Computed values

Calculations on a C atom (bonded to H, O and 2 C; one of 4 alike) of intact adsorbed Ti(OiPr)4 on bare, unpassivated (001) surface of the C54 polymorph of TiSi2 (adsorption density 0.64 nm⁻²) with RPBE ΔSCF on r2SCAN+rVV10 geometries (remark: not checked against measurements; the thin slab distorts; the surface is metastable, as it has a lower form) yield a core-level C 1s binding-energy shift (relative to C bonded to H, O and 2 C in gaseous Ti(OiPr)4, after adding the adsorbate-free surface's work function) of -1.61 eV.
Calculations on C on O's site next to In on Hf's site in monoclinic HfO2 (space group P21/c) (charge +3, on the O site with 3 Hf at 2.04 to 2.14 Å, atom: C with 3 O at 1.40 to 1.45 Å, 1 In at 2.15 Å and 2 Hf at 2.77 to 2.82 Å, part of the defect) with PBEsol ΔSCF on r2SCAN geometries (remark: such values missed their lab check) yield a C 1s core-level binding energy shift relative to interstitial C in charge state +4 of -2.87 eV.
Calculations on a C atom (in CH3; bonded to 3 H, and to Al of the surface) of the adsorbed product of the step Pt(MeCp)Me3 → Pt(MeCp)Me2* + Me* on bare Al(111) slab (adsorption density 0.91 nm⁻²) with PBEsol ΔSCF on r2SCAN+rVV10 geometries (remark: not checked against measurements; the product may have lower forms) yield a core-level C 1s binding-energy shift (relative to C bonded to 3 H and C in gaseous Pt(MeCp)Me3, after adding the adsorbate-free surface's work function) of -3.49 eV.
Calculations on a C atom (bonded to H and 2 C) of intact adsorbed hexafluoroacetylacetone (enol) on In2O3(111) (bixbyite, clean surface) (adsorption density 0.56 nm⁻²) with r2SCAN ΔSCF on r2SCAN+rVV10 geometries (remark: not checked against measurements) yield a C 1s binding energy minus that of C attached to H and 2 C in gas-phase hexafluoroacetylacetone of -2.40 eV, an initial-state part of the C 1s shift (relative to C bonded to H and 2 C in gaseous Hhfac) of -0.96 eV and a final-state (screening) part of the C 1s shift (relative to C bonded to H and 2 C in gaseous Hhfac) of -1.44 eV.
With r2SCAN ΔSCF on r2SCAN+rVV10 geometries, we obtain for a C atom (bonded to 2 C and O) of intact adsorbed acetylacetone (enol) on clean silicon (111) surface with its 2×2 adatom–rest-atom reconstruction (adsorption density 0.65 nm⁻²) (remark: not checked against measurements; the real surface's full reconstruction is left out; at best metastable, as a reacted form is lower; less sure, as electrons probably drifted into a level that the hole pulls down) a C 1s XPS chemical shift with respect to the C atom of gaseous acetylacetone that is bonded to O and 2 C and lies 1.31, 1.38 and 1.49 Å from its non-hydrogen neighbours of -2.16 eV and a final-state (screening) part of the C 1s shift (relative to C bonded to O and 2 C in gaseous Hacac, 1.31, 1.38 and 1.49 Å from its heavy neighbours) of -2.13 eV.
Calculations on a C atom (bonded to 2 H, O and C; one of 3 alike) of intact adsorbed (3-aminopropyl)triethoxysilane on bare Cu(111) slab (adsorption density 0.67 nm⁻²) with RPBE ΔSCF on r2SCAN+rVV10 geometries (remark: not checked against measurements) yield a core-level C 1s binding-energy shift (relative to C bonded to 2 H, O and C in gaseous APTES, after adding the adsorbate-free surface's work function) of -0.98 eV.
Calculations on a C atom (bonded to H and 3 F) of intact adsorbed CHF3 on clean m-ZrO2(-111) (adsorption density 0.75 nm⁻²) with HSE06 ΔSCF on r2SCAN+rVV10 geometries (remark: not checked against measurements; less sure, as electrons probably drifted into a level that the hole pulls down) yield a C 1s core-level shift relative to C bonded to H and 3 F in gas-phase CHF3 of -1.16 eV.
With HSE06 ΔSCF on r2SCAN+rVV10 geometries, we obtain for a C atom (bonded to 3 F and C; one of 2 alike) of intact adsorbed hexafluoroacetylacetone (enol) on pristine InP (110) facet (adsorption density 0.68 nm⁻²) (remark: not checked against measurements; less sure, as electrons probably drifted into a level that the hole pulls down) a carbon 1s core-level shift relative to C bonded to 3 F and C in hexafluoroacetylacetone vapour, averaged over 2 such atoms of -2.31 eV.
With HSE06 ΔSCF on r2SCAN+rVV10 geometries, we obtain for a C atom (in C9H24HfN3; bonded to 3 H and C; one of 3 alike) of reacted Hf(NEtMe)4 (split into C9H24HfN3 (on Al and N) and C3H8N (on Al)) on bare AlN(10-10) (coverage 0.59 per nm²) (remark: not checked against measurements; other products may be lower) a C 1s BE shift referenced to C attached to 3 H and one C in TEMAHf vapor of 0.03 eV.
With PBEsol ΔSCF on r2SCAN+rVV10 geometries, we obtain for a C atom (in C4H12NO3Si; bonded to N and 3 C) of the adsorbed product of the step O-SiH2(NHtBu)* + O3 → O-SiH(NHtBu)(OOOH)* (earlier: SiH2(NHtBu)2 binds at O-H and loses NHtBu as tBuNH2) on silanol-terminated SiO2 (α-cristobalite, (101) face) with 4.9 single ≡Si–OH sites per nm² (adsorption density 0.61 nm⁻²) (remark: not checked against measurements; the product may have lower forms) a core-level C 1s binding-energy shift (relative to C bonded to N and 3 C in gaseous SiH2(NHtBu)2) of 0.19 eV.
Calculations on a C atom (bonded to H and 2 C) of intact adsorbed CpH on clean NiSi(010) surface (indexed in Pnma with b as the shortest axis) (adsorption density 0.89 nm⁻²) with RPBE ΔSCF on r2SCAN+rVV10 geometries (remark: not checked against measurements; the thin slab distorts; the surface is metastable, as it has a lower form) yield a core-level C 1s binding-energy shift (relative to C bonded to H and 2 C in gaseous CpH, 1.35 and 1.46 Å from its heavy neighbours, after adding the adsorbate-free surface's work function) of -1.72 eV.
With RPBE ΔSCF on r2SCAN+rVV10 geometries, we obtain for a C atom (bonded to 3 H and N; one of 6 alike) of intact adsorbed HfCp(NMe2)3 on clean Si-Co-Si trilayer-terminated CoSi2(111) (adsorption density 0.91 nm⁻²) (remark: not checked against measurements; partly dissociated, with a bond stretched by over 18%) an E_B(C 1s) + Φ(adsorbate-free surface) − E_B(C 1s, C bonded to 3 H and N in gas-phase HfCp(NMe2)3) of -0.29 eV.
Calculations on a C atom (bonded to 3 H and N; C-N 1.49 Å; one of 2 alike) of intact adsorbed Ta(NMe2)5 on clean α-Al2O3(0001) surface (adsorption density 0.73 nm⁻²) with PBEsol ΔSCF on r2SCAN+rVV10 geometries (remark: not checked against measurements; partly dissociated, with a bond stretched by over 18%; at best metastable, as a reacted form is lower) yield a C 1s CLS relative to the C bound to 3 H and N in gas-phase PDMAT of -0.30 eV.
Calculations on a C atom (bonded to H and 2 N, and to Ru of the surface; one of 2 alike) of intact adsorbed 1,2,4-triazole on bare Ru(0001) slab (adsorption density 0.99 nm⁻²) with PBEsol ΔSCF on r2SCAN+rVV10 geometries (remark: not checked against measurements) yield a core-level C 1s binding-energy shift (relative to C bonded to H and 2 N in gaseous triazole, a mean over 2 such atoms, after adding the adsorbate-free surface's work function) of -1.47 eV.
Calculations on a C atom (in CH3; bonded to 3 H, and to Ti of the surface) of the adsorbed product of the step AlMe3 → AlMe2* + Me* on bare rutile TiO2(110) (coverage 0.87 per nm²) with r2SCAN ΔSCF on r2SCAN+rVV10 geometries (remark: not checked against measurements; the product may have lower forms) yield a C 1s binding energy shift relative to C bonded to 3 H and Al in gas-phase trimethylaluminum of -1.10 eV, an initial-state contribution to the C 1s core-level shift relative to C bonded to 3 H and Al in gas-phase AlMe3 of 0.92 eV and a final-state (screening) contribution to the C 1s core-level shift relative to C bonded to 3 H and Al in gaseous AlMe3 of -2.02 eV.
Calculations on a C atom (bonded to 3 H and C) of gaseous acetic acid (AcOH) (free gas-phase molecule) with all-electron r2SCAN ΔSCF on r2SCAN+rVV10 geometries yield a ΔBE(C 1s) vs. gas-phase CH4 (reference C bonded to 4 H) of 0.71 eV.